Relaxed structures from a DFT study of Ni substituting for Si at the coincidence interface of C54 TiSi2(001) with two sheets of graphene

They can include metastable forms and reference structures, such as a clean host or a free molecule. Learned potentials proposed many of the starting structures, and made any amorphous part.

A slab (C48NiSi41Ti21), relaxed in r2SCAN+rVV10 with the first 33 atoms held:
111
Lattice="7.103 4.1253 0 -7.1453 4.1253 0 0 0 32.85" pbc="T T F"
C 0.373 1.12 9.804
C -0.817 1.809 9.791
C 1.558 1.809 9.846
C -0.826 3.184 9.804
C 1.55 3.184 9.85
C 3.924 3.184 9.816
C -2.015 3.872 9.819
C 0.36 3.873 9.82
C 2.735 3.872 9.849
C 5.109 3.873 9.774
C -2.023 5.246 9.799
C 0.351 5.247 9.805
C 5.1 5.247 9.793
C -3.213 5.934 9.832
C -0.837 5.934 9.768
C -0.845 7.309 9.757
C 0.34 7.997 9.791
C -3.199 3.184 9.867
C -4.39 3.873 9.879
C -4.398 5.246 9.863
C 2.726 5.246 9.866
C 1.536 5.935 9.852
C 3.912 5.934 9.851
C 1.527 7.309 9.851
Ti 0.351 2.51 13.166
Si -1.908 3.836 13.214
Si 2.838 3.839 13.213
Si -4.543 5.298 13.215
Si 0.211 5.307 13.21
Si 4.976 5.291 13.208
Ti -2.051 6.631 13.166
Ti 2.7 6.632 13.16
Si 0.426 7.975 13.204
C -2.064 1.191 6.482
C 0.311 1.191 6.484
C -2.072 2.565 6.489
C 0.303 2.565 6.488
C 2.677 2.565 6.5
C -5.637 3.254 6.497
C -3.262 3.254 6.503
C -0.887 3.254 6.484
C 1.488 3.254 6.498
C 3.862 3.254 6.489
C -5.645 4.628 6.497
C -3.27 4.628 6.5
C -0.895 4.628 6.48
C 1.479 4.628 6.497
C 3.854 4.628 6.492
C 6.229 4.628 6.473
C -4.46 5.317 6.504
C -2.085 5.317 6.483
C 0.29 5.317 6.483
C 2.665 5.316 6.503
C -2.093 6.691 6.476
C 0.282 6.691 6.479
C 2.656 6.691 6.507
C -0.908 7.379 6.469
Si -3.192 1.842 15.316
Si 1.555 1.843 15.323
Si -0.861 3.171 15.323
Si 3.891 3.174 15.322
Ti -3.225 4.569 15.273
Ti 1.524 4.571 15.279
Ti 6.274 4.57 15.287
Si -0.843 5.966 15.322
Si 1.493 7.301 15.315
Si -3.262 3.187 17.443
Ti -5.599 4.573 17.442
Ti -0.848 4.568 17.445
Ti 3.902 4.57 17.437
Si -3.194 5.953 17.443
Si 1.554 5.957 17.446
Si -0.8 1.826 17.452
Si 1.498 3.191 17.455
Si -0.892 7.309 17.451
Si 2.678 5.235 19.549
Si 0.327 1.118 19.57
Ti -2.032 2.513 19.561
Ti 2.725 2.503 19.573
Si -4.372 3.923 19.569
Si 0.369 3.898 19.58
Si 5.124 3.897 19.552
Si -2.08 5.226 19.562
Ti 0.331 6.624 19.577
Ti 2.687 6.633 21.646
Ti 0.353 2.505 21.705
Si -2.008 3.913 21.721
Si 2.733 3.905 21.707
Si 0.308 5.232 21.731
Si 5.047 5.227 21.67
Ti -2.032 6.615 21.662
Si 0.347 8.021 21.696
Si -4.449 5.254 21.758
Si -3.136 1.996 23.701
Si 3.983 3.217 23.748
Si -5.529 3.274 23.776
Ti 6.263 4.57 23.824
Si 1.464 1.86 23.9
Si -0.853 3.141 23.859
Ti 1.558 4.585 23.872
Si -0.836 5.968 23.884
Ti -3.192 4.639 23.958
Ni 2.785 2.706 25.538
Si 3.654 4.829 25.645
Si 0.92 6.248 25.784
Si -0.588 1.857 25.98
Ti -0.868 4.415 25.984
Ti -5.554 4.536 25.995
Ti -1.619 7.221 26.042
Si -3.254 3.111 26.094
Si -3.169 5.332 26.743

A slab (C48Si42Ti21), relaxed in r2SCAN+rVV10 with the first 33 atoms held:
111
Lattice="7.103 4.1253 0 -7.1453 4.1253 0 0 0 32.85" pbc="T T F"
C 0.373 1.12 9.804
C -0.817 1.809 9.791
C 1.558 1.809 9.846
C -0.826 3.184 9.804
C 1.55 3.184 9.85
C 3.924 3.184 9.816
C -2.015 3.872 9.819
C 0.36 3.873 9.82
C 2.735 3.872 9.849
C 5.109 3.873 9.774
C -2.023 5.246 9.799
C 0.351 5.247 9.805
C 5.1 5.247 9.793
C -3.213 5.934 9.832
C -0.837 5.934 9.768
C -0.845 7.309 9.757
C 0.34 7.997 9.791
C -3.199 3.184 9.867
C -4.39 3.873 9.879
C -4.398 5.246 9.863
C 2.726 5.246 9.866
C 1.536 5.935 9.852
C 3.912 5.934 9.851
C 1.527 7.309 9.851
Ti 0.351 2.51 13.166
Si -1.908 3.836 13.214
Si 2.838 3.839 13.213
Si -4.543 5.298 13.215
Si 0.211 5.307 13.21
Si 4.976 5.291 13.208
Ti -2.051 6.631 13.166
Ti 2.7 6.632 13.16
Si 0.426 7.975 13.204
C 0.357 1.121 6.487
C -2.026 2.496 6.491
C 0.349 2.496 6.491
C 2.724 2.496 6.503
C -3.215 3.184 6.506
C -0.841 3.184 6.486
C 1.534 3.184 6.501
C 3.909 3.184 6.491
C -5.599 4.558 6.501
C -3.224 4.558 6.503
C -0.849 4.558 6.482
C 1.526 4.558 6.501
C 3.9 4.558 6.494
C 6.275 4.558 6.474
C -4.413 5.247 6.507
C -2.039 5.247 6.485
C 0.336 5.247 6.487
C 2.711 5.247 6.506
C 5.085 5.247 6.483
C -2.047 6.621 6.478
C 0.328 6.621 6.483
C 2.702 6.621 6.51
C -0.862 7.309 6.471
C 1.513 7.309 6.501
Si 1.556 1.844 15.323
Si -0.862 3.17 15.324
Si 3.891 3.173 15.321
Ti -3.226 4.569 15.272
Ti 1.524 4.57 15.281
Ti 6.274 4.57 15.289
Si -0.845 5.964 15.322
Si 3.911 5.966 15.314
Si 1.493 7.302 15.314
Si -3.261 3.185 17.439
Ti -5.602 4.573 17.441
Ti -0.848 4.566 17.444
Ti 3.9 4.571 17.434
Si -3.195 5.954 17.442
Si 1.55 5.958 17.448
Si -0.801 1.828 17.454
Si 1.497 3.188 17.457
Si -0.892 7.307 17.451
Si 5.12 3.896 19.544
Si 2.677 5.237 19.545
Si 0.327 1.115 19.575
Ti -2.036 2.517 19.563
Ti 2.728 2.504 19.577
Si -4.373 3.92 19.558
Si 0.366 3.893 19.583
Si -2.083 5.22 19.556
Ti 0.327 6.622 19.585
Ti -2.019 6.613 21.64
Ti 2.676 6.637 21.643
Ti 0.332 2.502 21.711
Si -2 3.927 21.729
Si 2.711 3.924 21.698
Si -4.43 5.24 21.737
Si 5.042 5.225 21.662
Si 0.352 8.022 21.703
Si 0.302 5.219 21.752
Si -3.129 2.047 23.671
Si 4.002 3.221 23.695
Si 1.452 1.775 23.813
Si -5.535 3.214 23.804
Ti 6.245 4.587 23.832
Si -0.832 3.156 23.885
Ti 1.562 4.572 23.926
Si -0.845 5.97 23.884
Ti -3.201 4.685 23.995
Si 2.712 2.705 25.608
Si 3.734 4.901 25.625
Si 0.851 6.252 25.833
Si -0.703 1.824 26.015
Ti -0.935 4.421 26
Ti -5.621 4.559 25.976
Ti -1.711 7.173 26.022
Si -3.315 3.129 26.064
Si -3.227 5.276 26.915

A slab (C48NiSi41Ti21, net moment 1.7 μB), relaxed in r2SCAN+rVV10 with the first 33 atoms held:
111
Lattice="7.103 4.1253 0 -7.1453 4.1253 0 0 0 32.85" pbc="T T F"
C 0.373 1.12 9.804
C -0.817 1.809 9.791
C 1.558 1.809 9.846
C -0.826 3.184 9.804
C 1.55 3.184 9.85
C 3.924 3.184 9.816
C -2.015 3.872 9.819
C 0.36 3.873 9.82
C 2.735 3.872 9.849
C 5.109 3.873 9.774
C -2.023 5.246 9.799
C 0.351 5.247 9.805
C 5.1 5.247 9.793
C -3.213 5.934 9.832
C -0.837 5.934 9.768
C -0.845 7.309 9.757
C 0.34 7.997 9.791
C -3.199 3.184 9.867
C -4.39 3.873 9.879
C -4.398 5.246 9.863
C 2.726 5.246 9.866
C 1.536 5.935 9.852
C 3.912 5.934 9.851
C 1.527 7.309 9.851
Ti 0.351 2.51 13.166
Si -1.908 3.836 13.214
Si 2.838 3.839 13.213
Si -4.543 5.298 13.215
Si 0.211 5.307 13.21
Si 4.976 5.291 13.208
Ti -2.051 6.631 13.166
Ti 2.7 6.632 13.16
Si 0.426 7.975 13.204
C 0.336 1.134 6.485
C -2.047 2.508 6.489
C 0.327 2.508 6.488
C 2.702 2.508 6.501
C -3.237 3.197 6.503
C -0.862 3.197 6.484
C 1.512 3.197 6.499
C 3.887 3.197 6.489
C -5.62 4.571 6.498
C -3.245 4.571 6.5
C -0.871 4.571 6.48
C 1.504 4.571 6.498
C 3.879 4.571 6.491
C 6.253 4.571 6.472
C -4.435 5.26 6.504
C -2.06 5.26 6.483
C 0.315 5.259 6.484
C 2.689 5.259 6.503
C 5.064 5.26 6.481
C -2.068 6.634 6.476
C 0.306 6.633 6.48
C 2.681 6.634 6.507
C -0.883 7.322 6.469
C 1.491 7.322 6.498
Si -3.192 1.843 15.316
Si 1.556 1.844 15.325
Si -0.859 3.172 15.324
Si 3.891 3.173 15.322
Ti -3.224 4.57 15.275
Ti 1.524 4.572 15.278
Ti 6.274 4.573 15.285
Si -0.843 5.968 15.321
Si 1.492 7.303 15.316
Si -3.258 3.188 17.445
Ti -5.6 4.572 17.447
Ti -0.85 4.571 17.443
Ti 3.898 4.572 17.436
Si -3.195 5.953 17.449
Si 1.553 5.954 17.446
Si -0.898 7.315 17.446
Si -0.798 1.826 17.451
Si 1.495 3.194 17.454
Si 0.328 1.119 19.576
Ti -2.023 2.518 19.563
Ti 2.724 2.507 19.57
Si -4.376 3.904 19.576
Si 0.373 3.91 19.575
Si 5.117 3.901 19.551
Si -2.073 5.229 19.572
Si 2.685 5.25 19.567
Ti 0.327 6.634 19.565
Ti 0.362 2.516 21.701
Si -6.728 3.898 21.7
Si -2.008 3.902 21.722
Si 2.744 3.915 21.683
Si -4.441 5.231 21.723
Si 5.067 5.226 21.659
Si 0.27 5.256 21.71
Ti -2.037 6.638 21.673
Ti 2.674 6.637 21.7
Si -3.131 1.865 23.744
Si 3.906 3.153 23.808
Ti 1.518 4.576 23.797
Ti 6.29 4.565 23.782
Si 1.593 1.879 23.851
Si -0.841 3.134 23.872
Ti -3.236 4.552 23.898
Si -0.88 5.965 23.863
Si 1.464 7.292 23.953
Ni 3.854 4.619 25.535
Si -0.896 1.743 26.022
Si -3.176 2.91 25.965
Si 1.702 3.228 25.953
Ti -0.759 4.459 25.992
Ti -5.248 4.658 26.009
Si -3.028 6.279 26.05
Si 1.676 5.917 26.124
Ti -0.609 7.327 26.071
